DFT results

Q: What does PBE give for Co1 Ru1 Si4 (space group P4/mmm) (12 GPa)?
A: The calculated bandgap is 0.00 eV.

Q: What does PBE+SOC give for Ag1 Al1 As2 Ca1 (space group Pmmm)?
A: The calculated bandgap is 0.00 eV.

Q: What does HSE06 give for Mg1 O8 Zn7 (space group Amm2)?
A: The calculated bandgap is 2.66 eV.

Q: What does PBE give for Cu1 N4 Sc2 Sn1 (space group P-6m2)?
A: The calculated bandgap is 0.00 eV.